DFT results

With PET-MAD-S 1.6 (machine-learned potential), we obtain for monoclinic HgBeZn2S2Se2 (P2) (under +4.5% shear between [001] and [010]) (remark: without LO-TO splitting) a maximum zone-center phonon frequency (no LO-TO splitting) of 495 cm⁻¹. With MS1, we obtain for tetragonal CuNbAl2 (P4/mmm) an atomic volume of 14.7 A^3/atom. With PET-MAD-S 1.6 (machine-learned potential), we obtain for ZrNbSi (Ima2) a formation energy from the elements of -0.72 eV atom⁻¹. With r²SCAN, we obtain for rhombohedral KAuF6 (R-3) (lattice parameters set to RbAuF6 values) a lowest optical-branch frequency at the BZ center (negative for an imaginary mode) of 60.67 cm⁻¹, an average electronic part of the relative permittivity of 2.361, a mean long-wavelength refractive index of 1.536 and an optical birefringence (extraordinary minus ordinary) of 0.037.